According to RPBE, H diffusion along the Σ3 (112)[1-10] symmetric tilt grain boundary in fcc Al (remark: the same calculation in r2SCAN missed its lab check) has a segregation energy from its most stable site in bulk Al (negative if bound) of -0.25 eV.